breakup of surface-bound CCHC into adsorbed CHC and a C adatom on the (0001) face of ruthenium already carrying 3.9 oxygen atoms per square nanometer, 1.02 nm² of surface per periodic cell | rev-vdW-DF2 (remark: the barrier may be too high, as the path starts above the reactants' lowest state) | C–C distance at the transition state (breaking bond): 2.09 Å | magnitude of the imaginary frequency at the transition state in the rigid-slab approximation: 360 cm-1 | q_ads(TS), net Bader charge: -1.01 e | ΔZPE‡ (forward): -0.10 eV
the reaction CCHCHC* → CHCHC* + C* on Ir(111) | rev-vdW-DF2 | C–C distance at the transition state (breaking bond): 2.13 Å | magnitude of the imaginary frequency at the transition state in the rigid-slab approximation: 428 cm-1 | q_ads(TS), net Bader charge: -0.78 e | ΔZPE‡ (forward): -0.07 eV
isomerization of cyclic C5* to CCCCC* over Rh(111), ring-C5: a ring of bare carbon atoms | rev-vdW-DF2 | C–C distance at the transition state (breaking bond): 2.04 Å | magnitude of the imaginary frequency at the transition state in the rigid-slab approximation: 342 cm-1 | q_ads(TS), net Bader charge: -1.02 e | ΔZPE‡ (forward): -0.04 eV
splitting of CCHCC* into co-products CHC* and C2* on the (110) face of molybdenum | rev-vdW-DF2 | C–C distance at the transition state (breaking bond): 1.83 Å | magnitude of the imaginary frequency at the transition state in the rigid-slab approximation: 280 cm-1 | q_ads(TS), net Bader charge: -2.39 e | ΔZPE‡ (forward): -0.04 eV